DFT results

LAK on r2SCAN geometries predicts that an O atom (bonded to 2 In and 1 Ga; 3.89 Å from the defect) at an O vacancy (charge +2; the missing O was bonded to 1 Ga and 2 Zn; nearest metals Zn at 2.2 Å, Ga at 2.5 Å, Zn at 2.8 Å, Ga at 3.1 Å and Ga at 3.5 Å) in InGaZnO₄ in the amorphous state (remark: such values missed their lab check; a learned potential made the glass) has an oxygen-17 quadrupolar coupling C_Q of -4.43 MHz.